DFT results

We ran HSE on tetragonal NaBO₂ (sodium metaborate) in I4̄2d, No. 122 (remark: doubtful) and found that its directional harmonic mean hole mass ⟨1/m_h*⟩⁻¹ is 1.582 m₀. We ran r²SCAN on tetragonal Br₄Cu₂Zn in P4̄2m, No. 111 and found that its directional harmonic mean hole mass ⟨1/m_h*⟩⁻¹ is 1.213 m₀. We ran LDA on monoclinic Mg₂O₂S₂Zr in Cm, No. 8 and found that its directional harmonic mean hole mass ⟨1/m_h*⟩⁻¹ is 0.607 m₀ and its Mg₂ZrO₄–Mg₂ZrS₄ mixing energy (C2/m endmembers as reference) is 73.14 meV per atom. When rhombohedral Ga₄HgP₄Se in R3m, No. 160 is calculated with r²SCAN+D3(BJ), the directional harmonic mean hole mass ⟨1/m_h*⟩⁻¹ is 0.326 m₀. When triclinic AlS₃TeTlZn in P1, No. 1 is calculated with rVV10 (remark: doubtful), the directional harmonic mean hole mass ⟨1/m_h*⟩⁻¹ is 0.298 m₀. When tetragonal BiNa₃S₄ in I4̄2m, No. 121 is calculated with r²SCAN (remark: doubtful), the directional harmonic mean hole mass ⟨1/m_h*⟩⁻¹ is 2.109 m₀. We ran GGA-PBEsol on trigonal AgSe₂Y in P3̄m1, No. 164 and found that its directional harmonic mean hole mass ⟨1/m_h*⟩⁻¹ is 0.281 m₀, its G_H is 22.18 GPa, its polycrystalline Young's modulus (Hill) is 60.00 GPa, its C11 is 106.4 GPa and its C12 is 48.12 GPa. We ran PBEsol+U on SrTaNO2 in I4cm and found that its directional harmonic mean hole mass ⟨1/m_h*⟩⁻¹ is 0.481 m₀. We ran TASK on tetragonal BrSbZn₂ in P4̄m2, No. 115 and found that its directional harmonic mean hole mass ⟨1/m_h*⟩⁻¹ is 0.347 m₀. We ran r²SCAN on Be2Cd2STe3 in P-4m2 and found that its directional harmonic mean hole mass ⟨1/m_h*⟩⁻¹ is 0.307 m₀. We ran r²SCAN on monoclinic AlAs₃Ga₄Sb₂ in Cm, No. 8 and found that its directional harmonic mean hole mass ⟨1/m_h*⟩⁻¹ is 0.120 m₀, its highest Γ-point phonon frequency of the simulation cell is 352.2 cm⁻¹ and its Al₅Sb₂As₃–Ga₅Sb₂As₃ mixing energy (Cm endmembers as reference) is -2.513 meV per atom. We ran r²SCAN on YSc2AlInN5 in Cm and found that its directional harmonic mean hole mass ⟨1/m_h*⟩⁻¹ is 0.710 m₀ and its highest Γ-point phonon frequency of the simulation cell is 657.7 cm⁻¹. We ran r²SCAN on rhombohedral AsGaO₃ in R3m, No. 160 and found that its directional harmonic mean hole mass ⟨1/m_h*⟩⁻¹ is 1.617 m₀. When trigonal Al₂GaIn₃Sb₆ in P31m, No. 157 is calculated with sX-LDA, the directional harmonic mean hole mass ⟨1/m_h*⟩⁻¹ is 0.124 m₀ and the InGaSb₂–InAlSb₂ mixing energy (P3m1 endmembers as reference) is 0.876 meV per atom. When monoclinic O₆P₂Pb in C2/m, No. 12 is calculated with LDA+U, the directional harmonic mean hole mass ⟨1/m_h*⟩⁻¹ is 1.756 m₀. We ran HISS on monoclinic Hg₃Te₄Zn in Pm, No. 6 and found that its directional harmonic mean hole mass ⟨1/m_h*⟩⁻¹ is 0.141 m₀.